Compound, System, Method, Remark, Result
bare tungsten(110), "reaction HfCpCl3 → Hf(C5H5)Cl2* + Cl* (HfCpCl3 = trichloro(cyclopentadienyl)hafnium), A = 1.13 nm², P = 10 Pa", transition-state theory on r²SCAN+rVV10, this method missed its lab check on sticking probabilities; an upper limit; no saddle was found, log10 of the reaction probability per collision (250 °C) 0.0
reaction of B(CH3)3 with HCOOH to form B(CH3)2(OCHO) and CH4 in the gas phase, -, transition-state theory with Eckart tunneling on ωB97M-V//ωB97X-D3(BJ), this method missed its lab check on rates, "log10 of the reaction probability per collision (100 °C, high-pressure limit) -11.5; log10 of the reaction probability per collision (200 °C, high-pressure limit) -10.4; log10 of the reaction probability per collision (300 °C, high-pressure limit) -9.6; log10 of the reaction probability per collision (400 °C, high-pressure limit) -9.0"
gas-phase reaction Al(CH3CH(CH3)O)(CH3)2 + SiH3NHSiH3 → Al(N(SiH3)2)(CH3)2 + CH3CH(CH3)OH, second reactant: a molecular model of an imide bridge; surface modeled: silicon nitride, transition-state theory with Eckart tunneling on ωB97M-V//ωB97X-D3(BJ), "not checked against measurements; overstated, as the saddle lies below the reactants", "log10 of the reaction probability per collision (100 °C, high-pressure limit) -5.0; log10 of the reaction probability per collision (200 °C, high-pressure limit) -4.7; log10 of the reaction probability per collision (300 °C, high-pressure limit) -5.1; log10 of the reaction probability per collision (400 °C, high-pressure limit) -5.3"
amorphous Ta2O5 with 4.7 OH per nm², "reaction O-H* + Hf(OiPr)4 → O-Hf(OiPr)3* + iPrOH (Hf(OiPr)4 = tetraisopropoxohafnium), 1.27 nm² cell, gas at 10 Pa", transition-state theory on HSE06-D3(BJ)//r²SCAN+rVV10, r2SCAN+rVV10 missed its lab check on sticking probabilities; an upper limit; no saddle was found; one patch of a glass that a learned potential made; the path is probably at a poor site; the slab has a lower form, log10 of the reaction probability per collision (250 °C) 0.0
"bare cubic TaN(100), distorted", "reaction BuPO3H2 → O2P(OH)Bu* + H* (by O-H scission, with the H going to the surface's N; BuPO3H2 = butylphosphonic acid), A = 1.54 nm², P = 10 Pa", transition-state theory on rev-vdW-DF2//r²SCAN+rVV10, this method missed its lab check on sticking probabilities; a structure isn't fully relaxed; an upper limit; its electronic state is in doubt; no saddle was found; the ideal slab's distortion is peculiar to this cell, log10 of the reaction probability per collision (250 °C) 0.0
gas-phase oxidative addition Ir(acac)(CO) + N2H4 → Ir(acac)(NH2)2(CO), acac: acetylacetonate, transition-state theory with Eckart tunneling on ωB97M-V//ωB97X-D3(BJ), this method missed its lab check on rates; spin-contaminated; may be far slower at low pressure, "log10 of the reaction probability per collision (100 °C, high-pressure limit) -6.9; log10 of the reaction probability per collision (200 °C, high-pressure limit) -6.6; log10 of the reaction probability per collision (300 °C, high-pressure limit) -6.3; log10 of the reaction probability per collision (400 °C, high-pressure limit) -6.1"
clean (100)-oriented TiN surface, "reaction [Cl]* + Ru(EtCp)2 → EtCp* + [Cl]Ru(EtCp) (Ru(EtCp)2 = bis(ethylcyclopentadienyl)ruthenium) at a full inhibitor layer of trichloro(propyl)silane (bound by Si(nPr)Cl3 → SiC3H7Cl2* + Cl*; 1.7 per nm²), less one molecule per cell,, A = 1.78 nm², P = 10 Pa", transition-state theory on r²SCAN+rVV10, not checked against measurements; no saddle was found; the products lie above the transition state; with estimated vibrations, log10 of the reaction probability per collision (250 °C) -30.1
gas-phase insertion Si(CH3)3(N(CH3)2) + SiF2 → CH3N(CH3)Si(CH3)2SiF2CH3, -, transition-state theory with Eckart tunneling on ωB97M-V//ωB97X-D3(BJ), this method missed its lab check on rates; may be far slower at low pressure, "log10 of the reaction probability per collision (100 °C, high-pressure limit) -24.3; log10 of the reaction probability per collision (200 °C, high-pressure limit) -20.6; log10 of the reaction probability per collision (300 °C, high-pressure limit) -18.2; log10 of the reaction probability per collision (400 °C, high-pressure limit) -16.5"
gas-phase silylation Pt(CH3)2(cod) + Si2H6 → Pt(SiH3)(CH3)(cod) + SiH3CH3, "cod: 1,5-cyclooctadiene", transition-state theory with Eckart tunneling on ωB97M-V//ωB97X-D3(BJ), not checked against measurements, "log10 of the reaction probability per collision (100 °C, high-pressure limit) -16.4; log10 of the reaction probability per collision (200 °C, high-pressure limit) -14.3; log10 of the reaction probability per collision (300 °C, high-pressure limit) -12.9; log10 of the reaction probability per collision (400 °C, high-pressure limit) -11.9"
gas-phase abstraction Ir(MeCp)(cod) + CH3 → Ir(cyclo[C(CH2)CHCHCHCH])(cod) + CH4, "cod: 1,5-cyclooctadiene", transition-state theory with Eckart tunneling on ωB97M-V//ωB97X-D3(BJ), not checked against measurements, "log10 of the reaction probability per collision (100 °C, high-pressure limit) -9.9; log10 of the reaction probability per collision (200 °C, high-pressure limit) -9.0; log10 of the reaction probability per collision (300 °C, high-pressure limit) -8.3; log10 of the reaction probability per collision (400 °C, high-pressure limit) -7.8"
a-HfO2 with an OH site density of 6.7 sites/nm², "reaction OH* + tBuCOOH → O2CtBu* + H2O (tBuCOOH = pivalic acid), A = 1.19 nm², P = 10 Pa", transition-state theory on ωB97M-V//r²SCAN+rVV10, r2SCAN+rVV10 missed its lab check on sticking probabilities; an upper limit; no saddle was found; one patch of a glass that a learned potential made; with estimated vibrations, log10 of the reaction probability per collision (250 °C) 0.0
bare ruthenium(0001), "reaction SiH3(nBu) → SiH2(nBu)* + H* (SiH3(nBu) = butylsilane), A = 1.01 nm², P = 10 Pa", transition-state theory on rev-vdW-DF2//r²SCAN+rVV10, this method missed its lab check on sticking probabilities; an upper limit; no saddle was found, log10 of the reaction probability per collision (250 °C) 0.0
ligand-exchange pathway from ZrCl4 + Si2H6 to ZrHCl3 + SiH3SiH2Cl in the gas phase, -, transition-state theory with Eckart tunneling on ωB97M-V//ωB97X-D3(BJ), not checked against measurements, "log10 of the reaction probability per collision (100 °C, high-pressure limit) -20.7; log10 of the reaction probability per collision (200 °C, high-pressure limit) -17.4; log10 of the reaction probability per collision (300 °C, high-pressure limit) -15.2; log10 of the reaction probability per collision (400 °C, high-pressure limit) -13.6"
gas-phase reaction MoOCl4 + Si(OH)(CH3)(OSiH3)2 → Mo(OSi(CH3)(OSiH3)2)(OH)Cl4, second reactant: a molecular model of a silanol beside a methyl; surface modeled: a low-k organosilicate, transition-state theory with Eckart tunneling on ωB97M-V//ωB97X-D3(BJ) (ωB97X-V for some structures), not checked against measurements, "log10 of the reaction probability per collision (100 °C, high-pressure limit) -20.5; log10 of the reaction probability per collision (200 °C, high-pressure limit) -17.8; log10 of the reaction probability per collision (300 °C, high-pressure limit) -16.0; log10 of the reaction probability per collision (400 °C, high-pressure limit) -14.7"
reaction RuCl2(CO)3(g) + Si2H6(g) → Ru(SiH3)Cl(CO)3(g) + SiH3Cl(g), -, transition-state theory with Eckart tunneling on ωB97M-V//ωB97X-D3(BJ), "not checked against measurements; overstated, as the saddle lies below the reactants", "log10 of the reaction probability per collision (100 °C, high-pressure limit) -1.8; log10 of the reaction probability per collision (200 °C, high-pressure limit) -2.7; log10 of the reaction probability per collision (300 °C, high-pressure limit) -3.3; log10 of the reaction probability per collision (400 °C, high-pressure limit) -3.8"
reaction WCl5(g) + Si2H6(g) → W(SiH3)Cl4(g) + SiH3Cl(g), -, transition-state theory with Eckart tunneling on ωB97M-V//ωB97X-D3(BJ), not checked against measurements; strong spin-orbit coupling is left out, "log10 of the reaction probability per collision (100 °C, high-pressure limit) -21.8; log10 of the reaction probability per collision (200 °C, high-pressure limit) -18.3; log10 of the reaction probability per collision (300 °C, high-pressure limit) -16.0; log10 of the reaction probability per collision (400 °C, high-pressure limit) -14.4"
Cu2O(100) with 5.6 bridging OH per nm² (a model of copper's native oxide), "reaction O-H* + TiCl4 → O-TiCl3* + HCl, 1.43 nm² cell, gas at 10 Pa", transition-state theory on r²SCAN+rVV10, this method missed its lab check on sticking probabilities; with estimated vibrations, log10 of the reaction probability per collision (250 °C) 0.0
gas-phase protolysis Ru(C2H5)Cp(CO)2 + HN(CH3)2 → Ru(N(CH3)2)Cp(CO)2 + C2H6, -, transition-state theory with Eckart tunneling on ωB97M-V//ωB97X-D3(BJ), this method missed its lab check on rates, "log10 of the reaction probability per collision (100 °C, high-pressure limit) -36.9; log10 of the reaction probability per collision (200 °C, high-pressure limit) -30.5; log10 of the reaction probability per collision (300 °C, high-pressure limit) -26.2; log10 of the reaction probability per collision (400 °C, high-pressure limit) -23.2"
the gas-phase reaction NH3 + Si(OH)3(Si(OH)3) → SiH(OH)3 + Si(OH)3(NH2), "second reactant: a molecular model of an oxygen vacancy, which is an Si-Si bond; surface modeled: silica", transition-state theory with Eckart tunneling on ωB97M-V//ωB97X-D3(BJ), "not checked against measurements; another of the model's groups binds in the highest saddle, which may lie too low; one step's saddle wasn't found in DFT", "log10 of the reaction probability per collision (100 °C, high-pressure limit) -16.3; log10 of the reaction probability per collision (200 °C, high-pressure limit) -14.0; log10 of the reaction probability per collision (300 °C, high-pressure limit) -12.5; log10 of the reaction probability per collision (400 °C, high-pressure limit) -11.4"
reaction Co(CH2CHCH2)(CO)3(g) + Si2H6(g) → Co(SiH3)(CO)3(g) + SiH3CH2CHCH2(g), -, transition-state theory with Eckart tunneling on ωB97M-V//ωB97X-D3(BJ), "not checked against measurements; part of the path wasn't followed, so the barrier may be higher", "log10 of the reaction probability per collision (100 °C, high-pressure limit) -16.5; log10 of the reaction probability per collision (200 °C, high-pressure limit) -14.2; log10 of the reaction probability per collision (300 °C, high-pressure limit) -12.7; log10 of the reaction probability per collision (400 °C, high-pressure limit) -11.6"
bare molybdenum(110), "reaction MoO2Cl2 → MoO2Cl* + Cl* at a full inhibitor layer of bis(dimethylamino)dimethylsilane (bound by SiMe2(NMe2)2 → SiC6H17N2* + ½ H2; 2.0 per nm²), less one molecule per cell,, A = 1.54 nm², P = 10 Pa", transition-state theory on optB88-vdW//r²SCAN+rVV10, not checked against measurements; an upper limit; with estimated vibrations, log10 of the reaction probability per collision (400 °C) 0.0
ligand-exchange pathway from MoCl4 + SiH2I2 to MoCl3I + SiH2ClI in the gas phase, -, transition-state theory with Eckart tunneling on ωB97M-V//ωB97X-D3(BJ), not checked against measurements, "log10 of the reaction probability per collision (100 °C, high-pressure limit) -14.7; log10 of the reaction probability per collision (200 °C, high-pressure limit) -12.7; log10 of the reaction probability per collision (300 °C, high-pressure limit) -11.4; log10 of the reaction probability per collision (400 °C, high-pressure limit) -10.5"
ligand-exchange pathway from TiF4 + Al(C2H5)3 to Ti(C2H5)F3 + Al(C2H5)2F in the gas phase, -, transition-state theory with Eckart tunneling on ωB97M-V//ωB97X-D3(BJ), "not checked against measurements; overstated, as the saddle lies below the reactants", "log10 of the reaction probability per collision (100 °C, high-pressure limit) 0.0; log10 of the reaction probability per collision (200 °C, high-pressure limit) -0.1; log10 of the reaction probability per collision (300 °C, high-pressure limit) -0.7; log10 of the reaction probability per collision (400 °C, high-pressure limit) -1.3"
the gas-phase oxidative addition RhCl(PF3) + SiH4 → RhH(SiH3)Cl(PF3), -, transition-state theory with Eckart tunneling on ωB97M-V//ωB97X-D3(BJ), "this method missed its lab check on rates; needs a change of spin, so may be far slower; may be far slower at low pressure; a path in another spin may be far faster", "log10 of the reaction probability per collision (100 °C, triplet path, high-pressure limit) -12.3; log10 of the reaction probability per collision (200 °C, triplet path, high-pressure limit) -10.3; log10 of the reaction probability per collision (300 °C, triplet path, high-pressure limit) -9.1; log10 of the reaction probability per collision (400 °C, triplet path, high-pressure limit) -8.1"
ligand-exchange pathway from MoI4 + Si2H6 to MoHI3 + SiH3SiH2I in the gas phase, -, transition-state theory with Eckart tunneling on ωB97M-V//ωB97X-D3(BJ) (ωB97X-V for some structures), not checked against measurements, "log10 of the reaction probability per collision (100 °C, high-pressure limit) -15.1; log10 of the reaction probability per collision (200 °C, high-pressure limit) -13.0; log10 of the reaction probability per collision (300 °C, high-pressure limit) -11.5; log10 of the reaction probability per collision (400 °C, high-pressure limit) -10.5"
bare Cu(111), "reaction [C4H9O3P]H* + MoCl5 → [C4H9O3P]MoCl4* + HCl at a full inhibitor layer of butylphosphonic acid (bound by BuPO3H2 → PC4H10O3* + ½ H2; 5.4 per nm²), 1.48 nm² cell, gas at 10 Pa", transition-state theory on rev-vdW-DF2//r²SCAN+rVV10, "not checked against measurements; from a constrained structure, not a true saddle; with estimated vibrations", log10 of the reaction probability per collision (400 °C) -27.7
gas-phase abstraction TiCpCl3 + SiH3 → TiCpCl2 + SiH3Cl, -, transition-state theory with Eckart tunneling on ωB97M-V//ωB97X-D3(BJ), "not checked against measurements; overstated, as the saddle lies below the reactants", "log10 of the reaction probability per collision (100 °C, high-pressure limit) -5.6; log10 of the reaction probability per collision (200 °C, high-pressure limit) -5.5; log10 of the reaction probability per collision (300 °C, high-pressure limit) -5.4; log10 of the reaction probability per collision (400 °C, high-pressure limit) -5.3"
the gas-phase abstraction RhCl(CO)2 + SiCl3 → Rh(CO)2 + SiCl4, -, transition-state theory with Eckart tunneling on ωB97M-V//ωB97X-D3(BJ), "not checked against measurements; in ωB97M-V at 300 °C it's limited by collisions, so only an upper bound; part of the path wasn't followed, so the barrier may be higher; overstated, as the saddle lies below the reactants", "log10 of the reaction probability per collision (100 °C, high-pressure limit) 0.0; log10 of the reaction probability per collision (200 °C, high-pressure limit) 0.0; log10 of the reaction probability per collision (300 °C, high-pressure limit) 0.0; log10 of the reaction probability per collision (400 °C, high-pressure limit) 0.0"
gas-phase reaction Si(CH3)3(N(CH3)2) + Si(O)(OSiH3)3 → Si(CH2)(CH3)2(N(CH3)2) + Si(OH)(OSiH3)3, "second reactant: a molecular model of a non-bridging oxygen, which is an Si-O radical; surface modeled: silica", transition-state theory with Eckart tunneling on ωB97M-V//ωB97X-D3(BJ), "not checked against measurements; overstated, as the saddle lies below the reactants", "log10 of the reaction probability per collision (100 °C, high-pressure limit) -5.3; log10 of the reaction probability per collision (200 °C, high-pressure limit) -6.0; log10 of the reaction probability per collision (300 °C, high-pressure limit) -6.4; log10 of the reaction probability per collision (400 °C, high-pressure limit) -6.7"
gas-phase ligand exchange Pt(CH3)2(cod) + BH3 → PtH(CH3)(cod) + BH2CH3, "cod: 1,5-cyclooctadiene", transition-state theory with Eckart tunneling on ωB97M-V//ωB97X-D3(BJ), "not checked against measurements; overstated, as the saddle lies below the reactants", "log10 of the reaction probability per collision (100 °C, high-pressure limit) -3.3; log10 of the reaction probability per collision (200 °C, high-pressure limit) -3.6; log10 of the reaction probability per collision (300 °C, high-pressure limit) -3.8; log10 of the reaction probability per collision (400 °C, high-pressure limit) -3.9"
amorphous Si3N4 with 4.3 NH2 and 4.3 NH per nm², "reaction [C5H7O2]* + Mo(C6H6)2 → [C5H7O2]Mo(C6H6)* + C6H6 at a full inhibitor layer of acetylacetone (enol) (bound by Hacac + NH2* → C5H7O2* + NH3; 3.4 per nm²), 1.16 nm² cell, gas at 10 Pa", transition-state theory on optB88-vdW//r²SCAN+rVV10, "not checked against measurements; a structure isn't fully relaxed; from a constrained structure, not a true saddle; its edge-sharing tetrahedra may be unusually reactive; one patch of a glass that a learned potential made; the slab has a lower form; the top may be a constrained point on the way into the layer; with estimated vibrations", log10 of the reaction probability per collision (250 °C) -12.7
gas-phase reaction Si(CH3)3(OCH3) + cyclo[NHSiH2NHSiH2] → Si(CH3)3(NHSiH2NHSiH2OCH3), second reactant: a molecular model of a silazane ring of two Si; surface modeled: silicon nitride, transition-state theory with Eckart tunneling on ωB97M-V//ωB97X-D3(BJ), not checked against measurements; a structure keeps a stray imaginary mode, "log10 of the reaction probability per collision (100 °C, high-pressure limit) -14.6; log10 of the reaction probability per collision (200 °C, high-pressure limit) -13.2; log10 of the reaction probability per collision (300 °C, high-pressure limit) -12.2; log10 of the reaction probability per collision (400 °C, high-pressure limit) -11.5"